DFT results

With rev-vdW-DF2, we obtain for CI_ad → Cad + I_ad on the (0001) surface of Ru (remark: not checked against measurements) an energy of reaction with all species adsorbed separately of -1.91 eV. Calculations on the splitting of surface-bound MoI into adsorbed molybdenum and iodine atoms on Mo(111) with optB88-vdW//rev-vdW-DF2 (remark: this method puts whole depositions too far uphill) yield an energy of reaction with all species adsorbed separately of -0.14 eV.